[HSE06] monoclinic ZrO2 (P21/c), Cl on O's site next to La on Zr's site, charge -1, spin 1/2, on the O site with 3 Zr at a mean 2.09 Å, about C1 symmetry, nucleus: Zr with 7 O at 2.05 to 2.28 Å, 5.57 Å from the atom with the most spin: net spin on the atom (in its Voronoi cell) = 0.004 electrons, net s spin on the atom (in its PAW sphere) = 0.001 electrons, net d spin on the atom (in its PAW sphere) = 0.003 electrons
[transition-state theory on r2SCAN+rVV10] amorphous GeS2, reaction S-S + HBr → S-Br + H-S of one molecule with one S-S bond, at one 2.06 Å bond picked for a low transition state, with the attacked S bonded to 1 S and 1 Ge, and the leaving S to 2 S at an angle of 107° to the bond (remark: not checked against measurements; a learned potential made the glass; the highest of 3 saddles; a higher saddle may lie on the way; no tunnelling or back reaction): log10 of the prefactor in s⁻¹ (including the zero-point term, 900 °C) = 12.4
[r2SCAN+rVV10] freestanding anatase (I41/amd) TiO2 (101) slab with 6 cation layers, 2×1 cell, bare, doped with 1 Al for Ti and 1 interstitial H per 39 Å² cell, dopants in the outermost cation layer (remark: this method missed its lab check): segregation energy from the film's middle (negative if favorable) = -0.415 eV per Al
[r2SCAN on r2SCAN+rVV10 geometries] bare Ir(111) slab, O atom (in C2CoNO3; bonded to N) of reacted Co(CO)3(NO) (split into C2CoNO3 (on Ir) and CO (on Ir)), coverage 0.98 per nm² (remark: other products may be lower): Bader charge of O (ground state) = -0.47 e, Bader charge of O (with the core hole, counting its charge) = -0.46 e, adsorbate's gain of Bader electrons with the core hole (which overstates the charge transfer) = 0.98
[r²SCAN] bcc Mo Σ19 (116)[1-10] symmetric tilt grain boundary containing Hf, substituting for Mo 3.1 Å from the boundary plane, one solute atom per 0.61 nm² (remark: this method missed its lab check): segregation energy from a substitutional site in bulk Mo (negative if bound) = -0.18 eV
[rev-vdW-DF2 with HSE06 band edges] tetragonal TiBaO3 (P4mm), Mn interstitial (Mn(i)), with the pure elements as reservoirs (remark: the perfect host is probably unstable at 0 K; a lower state may be missing; not checked against measurements): formation energy with Fermi level in mid gap = 0.18 eV, most stable charge with Fermi level in mid gap = 3 e
[r²SCAN] diffusion of the pair of substitutional C and a vacancy on Si sites along the coincidence interface of tetragonal MoSi2(110) with Ta-terminated WC-type TaN(0001), matched at 4:9 surface cells, rotated by 0.1°, TaN strained by 2.8% and 2.5% (remark: this method missed its lab check; an idealized interface): migration barrier (along [-111]) = 2.60 eV, migration barrier (in the plane, perpendicular to [-111]) = 2.60 eV, migration barrier in the easiest direction minus the bulk's = 1.34 eV
[PBEsol ΔSCF on r2SCAN+rVV10 geometries] hydroxylated m-HfO2(-111) with 2.3 terminal OH, 2.3 bridging OH and 2.3 H2O per nm², C atom (bonded to 3 H and C; C-C 1.49 Å) of intact adsorbed acetylacetone (enol), coverage 0.76 per nm² (remark: not checked against measurements; at best metastable, as a reacted form is lower): core-level C 1s binding-energy shift (relative to C bonded to 3 H and C in gaseous Hacac, 1.50 Å from its heavy neighbour) = -0.59 eV
[r2SCAN ΔSCF] amorphous In-Ga mixed oxide with a molar In-to-Ga ratio of 1:5, Ga atom (neighbours O at 1.85, 1.87 and 1.89 Å; H at 1.56 Å; nearest metal Ga at 3.05 Å; 1.56 Å from the defect) at an O vacancy holding one H (charge -1; as H on metal; the missing O was bonded to 1 In and 2 Ga; nearest metals Ga at 1.7 Å, In at 1.8 Å, Ga at 2.2 Å, Ga at 3.2 Å and Ga at 3.3 Å) (remark: not checked against measurements; a learned potential made the glass; metals trap two of the electrons, and in HSE06 such forms are almost never as stable as charge +1; without the cell's charged background, about 0.2 eV higher per unit of positive charge): core-level Ga 2p binding-energy shift (relative to its element's mean in the defect-free film) = -0.01 eV
[r²SCAN] an extra O atom in amorphous W39Si23N38, mean over cells, without zero-point energy (remark: not checked against measurements; a cell of the glass isn't fully settled; the settled glass's own saddles weren't calculated, which makes the barrier unsure; a lower path may have been missed; for H in metallic glasses such barriers are mostly above the measured ones; a learned potential made the glass): activation energy of permeation (per atom, from triplet O2 gas) = -0.51 eV
[TASK on r2SCAN geometries] Zn-doped GaAlAs2 (P-4m2, 6.25% of Ga sites substituted, 6.8×10²⁰ cm⁻³), ordered alloy, periodic array of neutral dopants, at the undoped r2SCAN lattice, no spin-orbit coupling (remark: not checked against measurements): dopant scattering potential for holes (rms matrix element times cell volume, between states 0.55 Å⁻¹ apart and 0.21 eV from the band edge) = 9 eV Å³
[LDA] manganese substituting for Co at the Σ3 (112)[1-10] symmetric tilt grain boundary in fluorite CoSi2, 0.96 solute atoms per nm²: magnetic moment of the Mn solute = 0.97 μB
[HSE06] near-interface oxygen interstitial in a-Al2O3/bixbyite-In2O3(001), 7.5 Å into the bixbyite In2O3 from interface 1, bonded to 1 In + 2 O at charge +2, bonded to 4 In at charge -2 (remark: one site in one model; a metastable level; the defect moves or rebonds away from this site; its depth differs with its charge; this method missed its lab check): transition level above valence band of bixbyite In2O3 (-1/-2) = 1.97 eV, transition level below conduction band of bixbyite In2O3 (-1/-2) = 0.63 eV, transition level above valence band of amorphous Al2O3 (-1/-2) = 2.06 eV, transition level below conduction band of amorphous Al2O3 (-1/-2) = 3.38 eV
[RPBE on r2SCAN+rVV10 geometries] shorted MIM capacitor with a wurtzite Al0.67Sc0.33N(0001) dielectric and Mo(110) electrodes, 8 cation planes thick, ordered alloy with zigzag chains of the rarer cation, at -2% biaxial strain, bcc Mo strained to fit the film, abrupt single-domain model (remark: the same calculation in HSE06 missed its lab check; the electrode is strained by up to 6.3%): electron barrier (interface that the polarization points away from) = 0.98 eV, electron barrier (interface that the polarization points toward) = 1.59 eV, hole barrier (interface that the polarization points away from) = 2.27 eV, hole barrier (interface that the polarization points toward) = 1.65 eV
[HSE06] Ga on Hf's site near the interface of amorphous HfO2 on amorphous InGaZn4O7, 6.0 Å into the amorphous HfO2 from interface 2, at a site bonded to 6 O (remark: one site in one model; this method missed its lab check): isotropic O-17 hyperfine coupling of the atom with the most spin (charge state +2) = -51.2 MHz
[GGA-PBEsol] OH-terminated α-cristobalite SiO2(101) with 4.9 single Si-OH groups per nm², band of the O-H stretch of weakly hydrogen-bonded OH bonded to Si (the higher in wavenumber of 2 such; 2 modes per cell) at the reacting site before the step O-H* + SiMe3(OMe) → O-SiMe2(OMe)* + CH4, 1.6 nm² cell (remark: not checked against measurements; rough, from few k-points): infrared intensity (per cell, summed over both in-plane directions) = 790 km/mol
[LAK ΔSCF on r2SCAN geometries] amorphous In-Ga oxide (In:Ga = 1:1), O atom (of those within 4 Å) whose 1s level changes most at an O vacancy (charge 0) (remark: not checked against measurements; a learned potential made the glass; some sites may ionize in a larger cell; some sites aren't minima in HSE06; some sites include a lasting rearrangement of the glass): core-level O 1s binding-energy shift (relative to its element's mean in the defect-free film, mean over the 3 sites where it's bonded to 2 In and 2 Ga) = 0.07 eV, core-level O 1s binding-energy shift (relative to its element's mean in the defect-free film, mean over the 3 sites where it's bonded to 3 In) = -0.53 eV, core-level O 1s binding-energy shift (relative to its element's mean in the defect-free film, mean over the 3 sites where it's bonded to 3 In and 1 Ga) = -0.07 eV, core-level O 1s binding-energy shift (relative to its element's mean in the defect-free film, mean over the 5 sites where it's bonded to 1 In and 2 Ga) = -0.20 eV
[RPBE on r2SCAN geometries] AlSc (Pm-3m), vacancy-mediated migration of Pd, on Sc's site, paired with a vacancy of Sc (remark: not checked against measurements; may not be converged with the cell's size): solute-vacancy binding energy (positive if they attract) = 0.08 eV
[r²SCAN] polar orthorhombic (Pca21) HfO2 with Sr on 3.12% of the cation sites and Mo on 3.12% of the cation sites, stress-free, one quasi-random Hf30SrMoO64 cell, uniform polarization reversal through the tetragonal structure (remark: not checked against measurements): energy of the reversed state relative to the start, with the dopants left in place = -7.6 meV per formula unit, spontaneous polarization (half the charge switched along c) = 50.1 μC/cm²
[HSE06 on r2SCAN geometries] amorphous In-Zn mixed oxide with a molar In-to-Zn ratio of 2:1, Zn atom (bonded to 4 O; 3.10 Å from the defect) at interstitial H (charge -1; as H on metal; nearest metals In at 1.8 Å, In at 2.1 Å, In at 2.4 Å, Zn at 3.0 Å and Zn at 3.1 Å) (remark: such values missed their lab check; a learned potential made the glass; usually not the lowest form at this charge): quadrupole coupling C_Q of ⁶⁷Zn = 16.8 MHz
[CCSD(T) with a fixed core hole on r2SCAN+rVV10 geometries] gaseous fluoromethane (CH3F), F atom (bonded to C), isolated molecule: core-level F 1s binding-energy shift (relative to F bonded to H in gaseous HF) = -1.45 eV
[rev-vdW-DF2] Pt substituting for Mo in free-standing monolayer 2H-MoS2 (remark: such values missed their lab check): transition level above valence band (+1/0) = 0.29 eV, transition level below conduction band (+1/0) = 1.44 eV
[DD-PBE0 on HSE06 geometries] wurtzite AlN, Ti-O pair (Ti(Al)–O(N)), charge -1, spin 3/2, about C1 symmetry, nucleus: Al with 4 N at 1.85 to 1.90 Å, 5.23 Å from the atom with the most spin: quadrupole coupling eQVzz/h of ²⁷Al = 2.51 MHz, net spin on the atom (in its Voronoi cell) = 0.015 electrons
[HSE06 on r2SCAN geometries] amorphous In-Ga mixed oxide with a molar In-to-Ga ratio of 1:2, O atom (bonded to 3 Ga; 3.15 Å from the defect) at an O vacancy (charge 0; the missing O was bonded to 2 In and 1 Ga; nearest metals In at 1.8 Å, Ga at 1.8 Å, In at 2.5 Å, Ga at 3.6 Å and Ga at 3.6 Å) (remark: such values missed their lab check; a learned potential made the glass): quadrupole coupling C_Q of ¹⁷O = 5.02 MHz